When a vacancy–H defect pair (V$_\text{O}$–H$_\text{i}$) in zircon-type HfSiO$_4$ (charge -1, atom: Si with 3 O at 1.68 to 1.71 Å, 1.4 Å from the defect) is calculated with PBEsol ΔSCF on r2SCAN geometries (remark: such values missed their lab check; the frozen core may make Si's shifts 10 to 20% too large), the core-level Si 2p binding-energy shift (relative to the perfect crystal) is -1.68 eV.
We ran r2SCAN ΔSCF on Pt at the Si position in 4H-SiC (4H polytype, charge +2, on the Si site with 4 C at 1.89 to 1.90 Å, atom: Si with 4 C at 1.87 to 1.91 Å, 3.1 Å from the defect) (remark: such values missed their lab check; the frozen core may make Si's shifts 10 to 20% too large) and found that its core-level Si 2p binding-energy shift (relative to the same site in the perfect crystal) is 0.76 eV, its core-level Si 2p binding-energy shift (relative to the mean over Si's sites in the perfect crystal) is 0.78 eV, its initial-state part of the Si 2p shift (relative to the same site in the perfect crystal) is 0.83 eV and its final-state (screening) part of the Si 2p shift (relative to the same site in the perfect crystal) is -0.07 eV.